| compound | space group | method | density [g/cm³] | energy above competing phases [meV/atom] | cohesive energy [eV/atom] | states at Fermi level [per eV per atom] |
|---|---|---|---|---|---|---|
| YMn3Co2 | Cmmm | r²SCAN | 6.65 | 132 | 3.93 | 0.54 |